Simulation summary

amorphous Si-Ba-O-N (cation ratio Si:Ba = 65:35, N/(N+O) = 0.55) / r2SCAN+rVV10 (remark: a learned potential made the glass) / mass density (ρ): 4.053 g/cm^3 / elastic modulus: 90.7 GPa / cation coordination number (mean): 5.18 / mean bond distance: 2.288 Å / formation energy per atom: -2.03 eV per atom
amorphous ZnSiPOx (Zn:Si:P = 39:35:26) / r2SCAN with HSE06's shift (remark: a learned potential made the glass) / computed optical band gap Eg from the Tauc plot: 5.36 eV / index of refraction (n) for 633 nm light: 1.586
amorphous HfTaTiOx (Hf:Ta:Ti = 54:32:14) / r²SCAN (remark: a learned potential made the glass) / εs: 19.6
amorphous La53Zr24Y23 oxide / r2SCAN with HSE06's shift (remark: a learned potential made the glass) / computed optical band gap Eg from the Tauc plot: 5.16 eV / index of refraction (n) for 633 nm light: 2.097
amorphous Ge–Se (43 at.% Ge and 57 at.% Se) / r²SCAN (remark: a learned potential made the glass) / εs: 16.1
amorphous YZrTaOx (Y:Zr:Ta = 46:30:24) / r2SCAN with HSE06's shift (remark: a learned potential made the glass) / computed optical band gap Eg from the Tauc plot: 5.08 eV / index of refraction (n) for 633 nm light: 2.072
amorphous InMgSiOx (In:Mg:Si = 56:26:18) / r2SCAN+rVV10 (remark: a learned potential made the glass) / mass density (ρ): 5.216 g/cm^3 / elastic modulus: 101 GPa / cation coordination number (mean): 5.11 / mean bond distance: 2.050 Å / formation energy per atom: -2.28 eV per atom
amorphous Ge–Te–Se (16 at.% Ge, 68 at.% Te and 16 at.% Se) / r2SCAN with HSE06's shift (remark: a learned potential made the glass) / index of refraction (n) for 1550 nm light: 4.230
amorphous Si55Y40B5 oxide / r2SCAN+rVV10 (remark: a learned potential made the glass) / mass density (ρ): 3.538 g/cm^3 / elastic modulus: 84.4 GPa / cation coordination number (mean): 4.93 / mean bond distance: 1.974 Å / formation energy per atom: -3.31 eV per atom
amorphous Fe–Co–B–P (79 at.% Fe, 6 at.% Co, 8 at.% B and 7 at.% P) / r²SCAN (remark: a learned potential made the glass) / mass density (ρ): 7.392 g/cm^3 / average coordination number: 12.4 / mean bond distance: 2.534 Å / formation energy per atom: 0.00319 eV per atom
amorphous SiPZnOx (Si:P:Zn = 62:20:18) / r2SCAN+rVV10 (remark: a learned potential made the glass) / mass density (ρ): 2.667 g/cm^3 / elastic modulus: 59.0 GPa / cation coordination number (mean): 4.01 / mean bond distance: 1.668 Å / formation energy per atom: -2.64 eV per atom
amorphous Ge–As–Te (48 at.% Ge, 13 at.% As and 39 at.% Te) / r2SCAN+rVV10 (remark: a learned potential made the glass) / mass density (ρ): 5.424 g/cm^3 / elastic modulus: 32.9 GPa / average coordination number: 3.11 / mean bond distance: 2.619 Å / formation energy per atom: 0.0823 eV per atom